DFT results

SnCd2ZnSe4 [P1] by SCAN => hole effective mass (harmonic mean over directions) 0.712 m₀
CaO, +2.4% strain along the [110] axis, no transverse cell relaxation by rigid-ion Morse (force field) => strain energy Es 4.698 meV/atom, σ_uniaxial (tensile > 0) 4.487 GPa